MnNaO₂ (No. 13) / PBEsol / electron effective mass: 1.65 electron masses
O₄ScTa (No. 119) / AM05 (remark: doubtful) / electron effective mass: 0.48 electron masses
MgO₃Zn₂ (No. 44), uniaxial strain ∥ [010]: +2% / PBE / electron effective mass: 0.23 electron masses
cubic Cl₆K₂Te, pressurized to 2 GPa / LDA / electron effective mass: 0.37 electron masses
Au₃Sb₄Y₃ (No. 220), (001)-plane biaxial strain: +1.2% / r2SCAN / electron effective mass: 0.27 electron masses
Ba₂InSbSe₅ (No. 36), (001)-plane biaxial strain: +3% / LDA / electron effective mass: 0.18 electron masses
α-quartz O₂Si (No. 154) / PBE / electron effective mass: 0.57 electron masses; vs experimental value: O2Si (amorphous): electron mass 0.5 m_e (film, tunnelling effective mass, thermally grown thin oxide, Fowler-Nordheim tunnelling)
Li₇NbO₆ (No. 146), (0001)-plane biaxial strain: -2% / PBEsol / electron effective mass: 2.35 electron masses
Se₃W (No. 130) / revTPSS / electron effective mass: 0.39 electron masses
ordered AlSe₀.₅S₀.₅, free-standing 2D crystal, in-plane strain: +1%, biaxial / r2SCAN / electron effective mass: 0.50 electron masses
Li7NbAs4 (C2/c) / r2SCAN / electron effective mass: 0.94 electron masses
HfSn2SiO8 (Cmm2) / r²SCAN+rVV10 / electron effective mass: 0.34 electron masses
Al₃In₂N₆Y (No. 8) / PBEsol / electron effective mass: 0.21 electron masses
ordered Ta₀.₅Nb₀.₅N (No. 5), uniaxial strain ∥ [100]: -2.4% / PBE (remark: doubtful) / electron effective mass: 0.48 electron masses
BaSrTi2O6 (Fm-3m), -1% uniaxial strain along [110] / PBE / electron effective mass: 0.59 electron masses
GaN₄Sc₂Y (No. 12) / PBE / electron effective mass: 0.32 electron masses